Gd6InSn in Fm-3m was studied in PBE, where its calculated band gap equals 0.00 eV.
Within r²SCAN, Na3CdO(PO4) in Pna21 is found to have a net magnetic moment of 0.00 μB per atom.
Within r²SCAN, Y2MgH3 in P4/nmm is found to have a formation energy of -0.62 eV per atom.
rhombohedral RbCd4As3 in R-3m was studied in r²SCAN+rVV10, where its shear modulus equals 22 GPa and its Young's modulus equals 55 GPa.
Within PBEsol against the same mixture, hexagonal KGe3NbO9 in P-6c2 (compare: mixture) is found to have an energy in PBEsol above the mixture of its competing phases of 31 meV per atom.
monoclinic KLu(CO3)2 in C2/c was studied in r²SCAN+rVV10, where its bulk modulus equals 71 GPa.
tetragonal Ba3FeO5 in I4/mcm was studied in r²SCAN, where its calculated least direct gap equals 0.36 eV.
trigonal Ti2SbTe in P-3m1 was studied in r²SCAN, where its formation energy equals -0.65 eV per atom.
Within r²SCAN, rhombohedral NaTlZn2S4 in R-3m is found to have a formation energy of -0.80 eV per atom.
Within r²SCAN, rhombohedral Si2BON3 in R32 is found to have a calculated least direct gap of 5.26 eV.
Within r²SCAN, trigonal Li2NpN2 in P-3m1 is found to have a volume of 11.7 Å³ per atom.
triclinic CuSe6Cl2 in P-1 was studied in r²SCAN+rVV10, where its density equals 4.50 g/cm³, its energy above competing phases equals 29 meV/atom and its cohesive energy equals 2.79 eV/atom.
Within r²SCAN, cubic CsNaGeF6 in F-43m is found to have a formation energy of -2.92 eV per atom.
Within HSE06, cubic K2Pb2S3 in I213 is found to have a calculated band gap of 2.17 eV.
Within r²SCAN+U, BiMnVO5 in P-1 is found to have a density of 5.80 g/cm³ and an energy above competing phases of -33 meV/atom.
Within r²SCAN+U+rVV10, orthorhombic Sr3Co2O5Cl2 in Ccce is found to have a net magnetic moment of 0.00 μB per atom.